First-principles data

Within HSE06, Mg2CdHg5Se2Te6 in P1 (remark: doubtful: it includes the strain energy of another functional's geometry) is found to have an energy of mixing ΔE_mix (reference states: MgCd3SeTe3 and MgHg3SeTe3, both in space group Cm) of -2.102 meV atom⁻¹.